{"formula": "freestanding (111)-oriented film of R3-phase HfO₂ (5 cation layers thick)", "case": "indexed on a 5.1 × 5.1 × 5.1 Å cell, with 1 × (OH⁻ added on the positive face and H⁺ added on the negative face) per 44 Å² cell, faces named by its polarization as cut", "xc": "LDA on r2SCAN+rVV10 geometries", "remark": "not checked against measurements; the film left that phase as it relaxed, and what it became depends on the search; rough, as the bare film leaves this phase", "energy change from the bare film (per pair of charges put on the faces, taking up H2O, negative if favorable) [eV]": -2.718}
{"formula": "slab model of the orthorhombic Pca21 ZrO₂ (001) surface (free-standing, 6 cation layers)", "case": "polar axis c, with 3 H2O taken up on each face per 27 Å² cell, faces named by its polarization as cut", "xc": "HSE06 on r2SCAN+rVV10 geometries", "remark": "the same calculation in r2SCAN+rVV10 missed its lab check; the film left that phase as it relaxed, and what it became depends on the search; rough, as the bare film leaves this phase", "energy change from the bare film (per H2O taken up, negative if favorable) [eV]": -1.048}